Simulation summary

At the r²SCAN+rVV10 level, Sn3Se2S4 [P-3m1, No. 164] shows a mass density of 4.91 g/cc and a cohesive energy of 3.61 eV atom⁻¹.
According to r2SCAN, AcTcSi [P4/nmm, No. 129] has a mass density of 8.24 g/cc, an energy relative to the most stable decomposition products of -4 meV/atom, a cohesive energy of 5.36 eV atom⁻¹ and a DOS at EF of 0.69 per eV per atom.
At the r2SCAN level, Zr3Nb2NiBi3 [P6_3/mcm, No. 193] shows a mass density of 10.20 g/cc, an energy relative to the most stable decomposition products of 88 meV/atom, a cohesive energy of 4.89 eV atom⁻¹ and a DOS at EF of 0.63 per eV per atom.
At the r2SCAN level, Si12O23 [P1, No. 1] shows a mass density of 2.63 g/cc, an energy relative to the most stable decomposition products of 29 meV/atom and a cohesive energy of 6.42 eV atom⁻¹.
According to r2SCAN, RbKP3 [Fmmm, No. 69] has a mass density of 2.36 g/cc, an energy relative to the most stable decomposition products of -1 meV/atom and a cohesive energy of 2.92 eV atom⁻¹.
According to r²SCAN+rVV10, TlTaCl6 [C2/c, No. 15] has a mass density of 4.81 g/cc, an energy relative to the most stable decomposition products of -53 meV/atom and a cohesive energy of 3.92 eV atom⁻¹.
According to r²SCAN+rVV10, NbOCl2 [C2, No. 5] has a mass density of 3.71 g/cc, an energy relative to the most stable decomposition products of -37 meV/atom and a cohesive energy of 5.19 eV atom⁻¹.
At the r²SCAN+rVV10 level, ordered Cs0.5Rb0.25K0.25I [Pmm2, No. 25] shows a mass density of 4.29 g/cc, an energy relative to the most stable decomposition products of 19 meV/atom and a cohesive energy of 2.87 eV atom⁻¹.
At the r2SCAN level, Co2AsO6 [P312, No. 149] shows a mass density of 5.76 g/cc, a cohesive energy of 4.43 eV atom⁻¹ and a DOS at EF of 0.417 per eV per atom.
At the r²SCAN+rVV10 level, MoSb4 [P4/mcc, No. 124] shows a mass density of 7.52 g/cc, a cohesive energy of 3.33 eV atom⁻¹ and a DOS at EF of 0.37 per eV per atom.
According to PBEsol, Th2IrGe2 [C2/m] has a mass density of 12.04 g/cc and a DOS at EF of 0.64 per eV per atom.
According to r²SCAN+rVV10, Na5S2Br [P3m1] has a mass density of 2.07 g/cc, an energy relative to the most stable decomposition products of 66 meV/atom and a cohesive energy of 3.00 eV atom⁻¹.
At the optB86b-vdW level, Hg3In2Se6 [P31m] shows a mass density of 6.68 g/cc and an energy relative to the most stable decomposition products of 35 meV/atom.
According to r2SCAN, ZrTc2 [I4/mmm, No. 139] has a mass density of 9.59 g/cc, an energy relative to the most stable decomposition products of 165 meV/atom, a cohesive energy of 6.26 eV atom⁻¹ and a DOS at EF of 0.58 per eV per atom.
At the r2SCAN level, MgAu2Ga [Fm-3m, No. 225] shows a mass density of 11.92 g/cc, an energy relative to the most stable decomposition products of 74 meV/atom, a cohesive energy of 3.21 eV atom⁻¹ and a DOS at EF of 0.26 per eV per atom.
According to r2SCAN, Rb2OsRe2O12 [I4_1/a, No. 88] has a mass density of 4.57 g/cc, an energy relative to the most stable decomposition products of 21 meV/atom and a cohesive energy of 5.19 eV atom⁻¹.